First-principles data

α-cristobalite SiO2(101) with 4.9 Si-H per nm², etch step (*O)3SiH + HF(g) + HF(g) → (*O)2SiHF + *OH + HF(g) (HF breaking the Si-O back bond, with a second HF as the proton's relay), supercell cross-section 1.63 nm² by RPBE//r2SCAN+rVV10 (remark: r2SCAN+rVV10 missed its lab check on barriers) → intrinsic activation barrier (referenced to the adsorbed reactants) 1.02 eV, E_TS (relative to separated reactants) 0.76 eV, ΔE‡_rev (adsorbed products → TS) 0.41 eV, largest forward energy span between any two states of the reaction profile, including desorption 1.02 eV
Si(100)-(2×1) surface with every surface dimer terminated by one H per atom, etch step H2O2(g) → H2O (near the surface, with no covalent bond to it) + O (on its neighbour Si and the site's own Si), with the surface's Si-Si (the named bond) parted (the first reaction of H2O2 near the Si-Si back bond of (*Si)2SiF2; once the site has reacted with 1 HF), 1.18 nm^2 surface supercell by HSE06-D3(BJ)//r2SCAN+rVV10 (remark: r2SCAN+rVV10 missed its lab check on barriers; another bond may react more easily) → ΔE‡ relative to the adsorbed state 0.84 eV, E_TS relative to the separated reactants 0.56 eV, reverse activation energy 6.00 eV, effective barrier, defined as the largest rise from any state to a later state 0.84 eV